According to DFT (LDA), rhombohedral WS2 (under an applied pressure of 2 GPa) has a computed Eg^dir of 1.877 eV. Measurements on WS2 (3R, R3m) at ambient pressure find a smallest direct gap of 2.06 eV (77 K, A exciton transition energy, exciton binding not added).